Crystal; Case; Theory; Remark; Desorption energy of the gaseous product [eV]
OH-terminated α-cristobalite SiO2(101), 4.9 single SiOH/nm²; "reaction Y-O-H* + Hf(NMe2)4 → Y-O-Hf(NMe2)3* + HNMe2 (next cycle's ligand exchange; following O-H* + YCp3 → O-Y(C5H5)2* + CpH and then O-Y(C5H5)2* + H2O → O-Y(C5H5)(OH)* + CpH and then O-Y(C5H5)(OH)* + H2O → O-Y(OH)2* + CpH; the grafted Y is bonded to three O and one OH of the surface), slab model with a 1.63 nm² lateral cell"; HSE06-D3(BJ)//r²SCAN+rVV10; "not checked against measurements; a surface group had already gained or lost an atom, unlike in the equation; includes a rearrangement after desorption; other bonds change too; the reference surface relaxed to a lower form; the starting fragment isn't quite the equation's"; -0.63